Within r2SCAN+rVV10, a Ta atom (bonded to 5 F, and to 2 O of the surface) of intact adsorbed TaF5 on hydroxylated monoclinic HfO2(-111) surface (2.3 terminal OH/nm², 2.3 bridging OH/nm²) (coverage 0.76 per nm²) (remark: partly dissociated, with a bond stretched by over 18%; a bond of the surface opens) is found to have a minimum Ta–F bond length of 1.87 Å, a maximum bond distance r_max(Ta–F) of 2.19 Å, a minimum Ta–O bond distance to the substrate of 2.01 Å, a maximum bond length r_max(Ta–O_surf) of 2.03 Å and a z − z(top heavy atom of the adsorbate-free surface) of 0.8 Å.